DFT results

| crystal | symmetry | case | method | remark | result |
|---|---|---|---|---|---|
| CaVF4 | I41md | Cl_F (next to 1 Ca and 2 V), 1 out of 16 | DFT-r2SCAN | - | net spin moment of the cell 12 μB; largest spin moment on one atom 2.444 μB |
| (0001)-oriented Ni3Au2In2 surface | R-3m | film thickness 20.0 Å | DFT-PBEsol | - | density of states within about 0.2 eV of the Fermi level 0.554 states/eV per atom |
| Sc6ZnBi2 | P-62m | neutral H interstitial, 27-atom cell | DFT-r2SCAN | - | density of states within about 0.4 eV of the Fermi level 1.087 states/eV per atom |
| Hf2CSb | R-3m | B_C, 1 out of 7 | DFT-r2SCAN | - | lattice constant a 3.442 Å; lattice constant c 20.75 Å; mean distance from the doped site to its 6 nearest neighbours 2.340 Å; change in volume per atom 0.797 % |
| KCrO2 | P63/mmc | (11-20) surface, 7.6 Å film | DFT (LDA) | not the ground state | largest spin moment on one atom 3.045 μB |
| LaNiO6At | P312 | Zr_La, 1 out of 6 | DFT-r2SCAN | - | net spin moment of the cell 1 μB; largest spin moment on one atom 0.194 μB |
| Li2MnTeO6 | R3 | P_O (site 2 of 2), doped with 8.33% phosphorus | HSE12 | doubtful | theoretical widest gap near the Fermi level 0.827 eV |
| (010)-oriented Ca2PdAu surface | P21/m | film thickness 8.9 Å | DFT-HSE06 | - | work function 2.93 eV |
| Co4AgSe8 | I-4m2 | - | DFT-r2SCAN | - | density of states within about 0.4 eV of the Fermi level 0.532 states/eV per atom |
| ordered SnS0.25Se1.75 | Cm | nanosheet, 1 monolayer | rVV10 | - | hole mass (harmonic mean over directions) 0.370 m_e |
| ordered W0.5Mo0.5S1.5Se0.5 | Pmn21 | nanosheet, thickness of 2 layers | HSE06+D3 | - | theoretical band gap 1.80 eV |
| Sb4AsTe7 | P-3m1 | Si substituting for As, 1 in 4 | DFT (LDA) | doubtful: it includes the strain energy of another functional's geometry | substitution energy 0.09 eV |
| B2 TiRu | Pm-3m | - | HISS | - | density of states within about 0.4 eV of the Fermi level 0.134 states/eV per atom |
| (110)-oriented Fe2Ir3Zn surface | P4/mmm | film thickness 7.6 Å | DFT (LDA) | doubtful: it includes the strain energy of another functional's geometry | surface energy 3.50 J/m² |
| PtAg | P-3m1 | - | PET-OMAD-S (machine-learned potential) | - | energy of formation 0.01 eV per atom |
| Sc2Te3 | P-1 | neutral Te vacancy (site 1 of 6), 40-atom cell, Sc-rich | MACE-MPA-0 (machine-learned potential) | - | defect formation energy 0.24 eV |